DFT results

Ag4Zn5Al (P4/mmm), (110) slab, slab thickness = 3.9 Å / HSE06 / electron work function 4.3 eV